First-principles data

compound & space group & theory & formation energy [eV per atom] \\
\hline
Cd$_{4}$HgS$_{2}$Te$_{3}$ & No. 8 & MACE-MPA-0 (machine-learned potential) & -0.45 \\